Computed values

| Compound | Space group | Case | Method | Remark | Lowest zone-centre optic mode frequency (negative when imaginary) [cm^-1] |
|---|---|---|---|---|---|
| Co2Al2PbSi | Imma | on the lattice of Co2Al2SiGe | DFT-r2SCAN | - | 81.74 |
| Cs₂MoF₅ | P4/mmm | - | DFT-HSE06 | not the ground state | 38.26 |